Simulation summary

At the DFT (r2SCAN) level, 2H-SiC (P63mc) (+1.6% uniaxial strain along [1-100], other dimensions held) shows a calculated VBM–CBM gap of 2.67 eV. In the lab, unstrained SiC (2H, P63mc) shows a band gap of 3.3 eV.
At the rev-vdW-DF2 level, TaNb2S2Se4 (P3m1, no. 156) (remark: doubtful: it includes the strain energy of another functional's geometry) shows an E_f of -0.95 eV atom⁻¹.
At the vdW-DF-cx level, LiAuAl2S4 (I-4, no. 82) shows a calculated E_g^dir of 2.379 eV.
At the DFT (r2SCAN) level, In4AlAsSb4 (R3m) (remark: without LO-TO splitting) shows a maximum zone-center phonon frequency (no LO-TO splitting) of 313 1/cm.